Calculated properties

DFT (PBE) predicts that the zirconium lead sulfide ZrPbS (P4/nmm) (remark: doubtful) has a density of states at the Fermi level of 0.382 states/eV per atom.

DFT (r2SCAN) gives the magnesium iron oxide MgFeO2 (R-3m) a density of states at the Fermi level of 0.439 states/eV per atom, a mean Fermi velocity of 2.548 10⁵ m/s, a spin polarisation near the Fermi level of -100 % and a largest spin moment on one atom of 3.492 μB.

DFT (PBE) predicts that the Ti-V compound TiV (Cmmm) has a density of states at the Fermi level of 2.162 states/eV per atom and a mean Fermi velocity of 2.856 10⁵ m/s.

DFT (LDA) gives Cd4O4PY (P4/mmm) (under biaxial strain of +0.8% in the (001) plane) (remark: doubtful: the k-mesh, or the interpolation on it, may be too coarse) a density of states at the Fermi level of 0.012 states/eV per atom.